C in Fd-3m, Cl on C's site, charge +1
functional: PBEsol (partly with r²SCAN force constants) + T-matrix
remark: not checked against measurements; from a small supercell, whose images affect the defect strongly; the force constants are rough
f_res,min from the phonon scattering phase shifts, sharp or broad resonance: 10 THz

3C-carborundum in F-43m, cubic, Sr substitutional on C (Sr_C), charge state +4
functional: HSE06 (partly with r²SCAN force constants) + T-matrix
remark: not checked against measurements; the defect's scattering is probably a little low; a charged defect's resonance can depend on the cell's size; from a small supercell, whose images affect the defect strongly; rough, as an atom is too loosely held to be harmonic
f_res,min from the phonon scattering phase shifts, sharp or broad resonance: 1.3 THz

bixbyite diindium trioxide in Ia-3, cubic, Ga substitutional on In (Ga_In), In position of site symmetry S6, defect charge +2
functional: r²SCAN + T-matrix
remark: not checked against measurements; the defect's scattering is probably a little low; a charged defect's resonance can depend on the cell's size; rough, as an atom is too loosely held to be harmonic
f_res,min from the phonon scattering phase shifts, sharp or broad resonance: 2.1 THz

c-boron nitride, Ni interstitial (Ni_i), neutral charge state
functional: PBEsol (partly with r²SCAN force constants) + T-matrix
remark: not checked against measurements; rough, as a distortion around the defect is nearly unstable
f_res,min from the phonon scattering phase shifts, sharp or broad resonance: 3.0 THz

alpha-aluminum(III) oxide in R-3c, rhombohedral, As substitutional on O (As_O), charge state -1
functional: HSE06 (partly with r²SCAN force constants) + T-matrix
remark: not checked against measurements; the defect's scattering is probably a little low; a charged defect's resonance can depend on the cell's size
f_res,min from the phonon scattering phase shifts, sharp or broad resonance: 3.4 THz

wurtzite aluminium nitride, Cr interstitial (Cr_i), q = +3, 3 unpaired spins
functional: r²SCAN + T-matrix
remark: not checked against measurements; the defect's scattering is probably a little low; a charged defect's resonance can depend on the cell's size; leaves out scattering by the defect's spin or reorientation
f_res,min from the phonon scattering phase shifts, sharp or broad resonance: 4.6 THz

zinc-blende GeSi, Ta substitutional on Si (Ta_Si), ordered structure, charge state +1, off-center Ta resembling an interstitial–vacancy pair
functional: r²SCAN + T-matrix
remark: not checked against measurements; the real, disordered material conducts heat much less well
f_res,min from the phonon scattering phase shifts, sharp or broad resonance: 2.0 THz